DFT results

formula; case; functional; remark; binding energy (positive if bound) relative to a free Cl atom (charge -1 before and after) [eV]
complex of added Cl and an As dangling bond (back bonds to two Ga and one In) in the vicinity of the Al₂O₃–In₀.₅Ga₀.₅As(110) interface; 1.0 Å into In₀.₅Ga₀.₅As from interface 2, the lower-side (110) In₀.₅Ga₀.₅As–Al₂O₃ interface; DFT-HSE06; "one site in one model; the site was built around H, so may be tight; a lower structure may be missing; the passivant doesn't stay bonded at the defect; the defect moves or rebonds away from this site; not checked against measurements"; 0.31